Calculations on Pt₅Ca (No. 191) (-2% biaxial strain parallel to (11-20)) with GGA-PBEsol yield an average volume per atom of 17.5 Å³ per atom.
Calculations on wurtzite boron arsenide (No. 186) (+1.2% biaxial strain parallel to (0001)) with MACE-MPA-0 (machine-learned potential) yield a strain energy of 4.305 meV atom⁻¹ and a mean in-plane stress σ_∥ (positive = tensile) of 4.030 GPa.
Calculations on SmCr6Pb4 (Amm2) with GGA-PBE yield a lattice parameter along the a axis of 4.380 Å, a cell parameter along the b axis of 7.472 Å and a cell length c of 14.54 Å.
Calculations on YSc2In3N6 (C2/m) with GGA-PBEsol yield a lattice parameter along the a axis of 10.38 Å, a cell parameter along the b axis of 4.639 Å, a cell length c of 6.558 Å, a crystallographic density D_x of 6.742 g/cm^3, an average nearest-neighbor distance ⟨d_NN⟩ of 2.262 Å and a β (conventional cell) of 108.8 deg.
Calculations on Cd₂Ni₃Co₃N₂ (No. 47) (+1.5% axial strain in the [100] direction) with GGA-PBE yield a magnetization M of 0.36 Bohr magnetons per atom.
With r²SCAN, we obtain for CoRhAs (P-62m) a heat of formation of -0.16 eV atom⁻¹.
Calculations on Ge₂InSbTe₅ (No. 164) (+0.8% biaxial strain parallel to (0001)) with rev-vdW-DF2 yield a theoretical bandgap of 0.00 eV.
With PBE+D3(BJ), we obtain for Sc2AlB3N6 (P-6) an average volume per atom of 11.9 Å³ per atom.